Q: What does RPBE//rev-vdW-DF2 give for Ru(dmbd)(CO)3* → Ru(CO)3* + dmbd* on Ru(10-15) + 5.9 CO/nm² (1.69 nm² cell, dmbd: 2,3-dimethylbutadiene) (remark: any barrier to entering the layer is left out; no saddle was found on the path)?
A: The energy of the proposed path's top relative to the gas-phase reactant is 0.49 eV.

Q: What does r2SCAN+rVV10//rev-vdW-DF2 give for the reaction HCl* → Cl* + H* on Si-terminated Mo3Si(110) precovered with 11.8 N per nm² (1.35 nm² cell) (remark: the same calculation in rev-vdW-DF2 missed its lab check on clean surfaces' barriers; the layer has a lower arrangement that the search missed; the surface itself rearranges; counts from the reactant's rearranged layer; the top may be too high, as its layer is in a higher form than the reactant's; may include a further rebuilding of the surface; the barrier may be far too high, as the top wasn't joined to the reactant; any barrier to entering the layer is left out; no saddle, as the path falls straight to the products)?
A: The energy of the proposed path's top relative to the gas-phase reactant is 0.14 eV.

Task: estimate the r2SCAN+rVV10//rev-vdW-DF2 result for the reaction Al(C2H5)2(Cp)* → Al(C2H5)2* + (Cp)* on Al-terminated NiAl(100) (remark: the same calculation in rev-vdW-DF2 missed its lab check; no saddle was found on the path).
Answer: energy of the proposed path's top relative to the gas-phase reactant -2.86 eV

Task: estimate the RPBE//rev-vdW-DF2 result for the reaction Ru(C6H6)(chd)* → Ru(C6H6)* + chd* on Al-terminated RuAl(100) precovered with 14.9 Al per nm² (1.61 nm² cell, chd: 1,3-cyclohexadiene) (remark: the barrier may be too high, as the path starts above the reactants' lowest state; the layer is metastable; no saddle, and the path may rise further).
Answer: energy of the proposed path's top relative to the gas-phase reactant 3.18 eV

Task: estimate the RPBE//rev-vdW-DF2 result for the dissociation of adsorbed AlCl3 into adsorbed AlCl2 and Cl on the Ta-covered, Al-terminated Al3Ta(110) surface (17.9 Ta nm⁻²) (slab cell with a surface area of 1.4 nm²) (remark: no saddle, as the path falls straight to the products; a reactant or product has no intact minimum; further bonds break past the saddle).
Answer: energy of the proposed path's top relative to the gas-phase reactant -3.40 eV

Q: What does RPBE//rev-vdW-DF2 give for the reaction H2O2* → 2 OH* on Ir(111) precovered with 1.9 (MeCp) per nm² (slab cell with a surface area of 1.61 nm²) (remark: any barrier to entering the layer is left out; no saddle was found on the path)?
A: The energy of the proposed path's top relative to the gas-phase reactant is 0.02 eV.

Task: estimate the r2SCAN+rVV10//rev-vdW-DF2 result for the dissociation of adsorbed SiH2Cl2 into adsorbed SiHCl2 and H on the F-covered, Si-terminated NbSi2(10-12) surface (16.3 F nm⁻²) (slab cell with a surface area of 1.53 nm²) (remark: the same calculation in rev-vdW-DF2 missed its lab check on clean surfaces' barriers; the layer has a lower arrangement that the search missed; the surface itself rearranges; counts from the reactant's rearranged layer; may include a further rebuilding of the surface; no saddle, and the path may rise further).
Answer: energy of the proposed path's top relative to the gas-phase reactant 1.07 eV